Crystal & Case & Functional & Remark & Transition level above valence band of 4H-SiC (0/-1) [eV] & Transition level above valence band of 4H-SiC (-1/-2) [eV] \\
\hline
N on C's site with added H near the interface of nitrided SiO2 on the polar faces of 4H-SiC & 1.4 Å inside 4H-SiC at interface 1 with nitrided SiO2 (Si face, (0001)) & DFT-HSE06 & one site in one model; one charge is only metastable; this method missed its lab check & 3.18 & 3.67 \\